DFT results

LaPb3 (space group Pm-3m) (on the lattice of LaSn3) was studied in GGA-PBE, where its DOS near EF (about ±0.2 eV) equals 0.654 states/eV per atom.
monoclinic ordered Zr₀.₅Ti₀.₅VN₂ (space group P2/m) ((001) in-plane biaxial strain of -2.4%) was studied in GGA-PBE (remark: doubtful), where its DOS near EF (about ±0.2 eV) equals 0.527 states/eV per atom, its E_strained − E_unstrained equals 18.17 meV atom⁻¹ and its half-trace of the in-plane stress tensor (compression negative) equals -12.54 GPa.
rhombohedral PtTe (space group R-3m) ((0001) in-plane biaxial strain of +1%) was studied in PBE+rVV10L, where its DOS near EF (about ±0.2 eV) equals 0.479 states/eV per atom and its mean Fermi speed equals 8.245 10⁵ m/s.
Within GGA-PBE, CoAu2InSb (space group P3m1) is found to have a DOS near EF (about ±0.2 eV) of 0.953 states/eV per atom, a spin polarization near EF of -60.87 % and a maximum local spin moment of 1.653 μ_B.